DFT results

[HSE06 (relaxed in HSE06)] a-InGaZnO4:O_i (remark: a learned potential made the glass; not checked against measurements, and a related check on crystals missed): SD of the (0/-2) CTL over sites = 0.21 eV, SD of the (0/-1) CTL over sites = 0.38 eV, SD of the (-1/-2) CTL over sites = 0.23 eV, width (standard deviation) of the distribution over sites of VBM-referenced (0/-2) transition levels = 0.26 eV, width (standard deviation) of the distribution over sites of VBM-referenced (0/-1) transition levels = 0.40 eV, width (standard deviation) of the distribution over sites of VBM-referenced (-1/-2) transition levels = 0.29 eV
[PBEsol Born charges] α-cristobalite SiO2(101) with 4.9 single silanols per nm², cell's unreacted O-H bonds (3, held in place) around the step O-H* + HfCl4 → O-HfCl3* + HCl, 1.6 nm² cell (remark: not checked against measurements; the product may have lower forms; rough, from few k-points): total infrared stretching intensity after the reaction step, polarised perpendicular to the surface = 29 km/mol